Simulation summary

trigonal Ni2Ga3 (P-3m1)
functional: r2SCAN
a-axis lattice constant: 4.0196 angstrom
c-axis length: 4.8519 angstrom
experiment: a = 4.06, c = 4.9 Å (D5_13 type)

polar orthorhombic (Pca21) ZrO2 with Y on 6.25% of the cation sites and compensating vacancies on 1.56% of the O sites, (001) film at +2% biaxial strain, one quasi-random Zr30Y2O63 cell
functional: r2SCAN+rVV10
remark: not checked against measurements
unit-cell parameter a: 5.386 angstrom
unit-cell dimension along the b axis: 5.178 angstrom
unit-cell parameter c: 5.052 angstrom

magnesium and zirconium co-doped GaN, hexagonal BN-like polymorph with planarity enforced, 16.7% and 16.7% of cation sites respectively, zero stress, one Ga32Mg8Zr8N48 special quasirandom structure (SQS)
functional: PBEsol
remark: not checked against measurements
unit-cell parameter a: 3.437 angstrom
unit-cell parameter c: 4.598 angstrom

HfO2 in the polar orthorhombic phase (space group Pca2_1, No. 29) with uncompensated V_O on 3.12% of O sites, (001) thin film biaxially strained by +2%, Hf32O62 simulation cell
functional: r2SCAN
remark: not checked against measurements
unit-cell parameter a: 5.350 angstrom
unit-cell dimension along the b axis: 5.128 angstrom
unit-cell parameter c: 4.985 angstrom